Computed values

1. ordered Ag$_2$ZnSn$_{0.5}$Si$_{0.5}$O$_4$ (space group P1, triclinic): HSE energy of formation -1.24 eV/atom
2. PtSn$_2$S$_2$Se$_4$ (space group Cm, monoclinic): MACE-MPA-0+D3(BJ) (machine-learned potential) energy of formation -0.43 eV/atom
3. Sn$_6$CuAu$_7$Pd$_2$ (space group Pm, monoclinic): optB88-vdW (remark: doubtful: it includes the strain energy of another functional's geometry) energy of formation -0.04 eV/atom
4. AlTi$_2$ (space group P6$_3$/mmc, hexagonal): r²SCAN+rVV10 energy of formation -0.35 eV/atom
5. PtRhScY (space group P4mm, tetragonal): r²SCAN+SOC energy of formation -1.11 eV/atom
6. Sn$_2$Al$_3$CoZr$_3$ (space group P-62m, hexagonal): MACE-MPA-0 (machine-learned potential) energy of formation -0.49 eV/atom
7. ordered Mg$_{0.5}$Zn$_{0.5}$S (space group P3m1, trigonal): HSE energy of formation -1.23 eV/atom
8. Ba2TiO4 (space group P21/c): SevenNet-0 (machine-learned potential) energy of formation -3.07 eV/atom; vs observed: formation enthalpy = -538 kcal/mol (298 K)